Q: What does WC give for In2ScAlN4 (Cm)?
A: The mean atomic volume is 14.0 Å³ per atom.

Q: What does PBEsol give for WMo2C3 (P-6m2)?
A: The DOS within ~0.2 eV of E_F is 0.196 states/eV per atom.

Q: What does LDA give for Ge3Si3N8 (Pm) (-1.5% biaxial strain in the (100) plane, other dimensions held)?
A: The hole effective mass (harmonic mean over directions) is 1.528 mₑ.

Q: What does HSE06 give for Cd3SnS2Se2 (P3m1)?
A: The calculated minimum direct band gap is 1.663 eV.

Q: What does r2SCAN give for fcc Rh (at 2.5 GPa)?
A: The DOS within ~0.2 eV of E_F is 1.262 states/eV per atom and the mean magnitude of the group velocity on the Fermi surface is 6.323 10⁵ m/s.

Task: estimate the rev-vdW-DF2 result for HfZrW2Mo2 (Imm2).
Answer: DOS within ~0.2 eV of E_F 0.489 states/eV per atom

Task: estimate the rSCAN result for CrSb (P63/mmc) (on the lattice of CrAs).
Answer: net magnetization 1.18 μB/atom

Task: estimate the GLLB-SC result for W3MoSe5Te3 (P3m1) (+1.5% shear strain between [11-20] and [0001]).
Answer: electron band mass 0.47 mₑ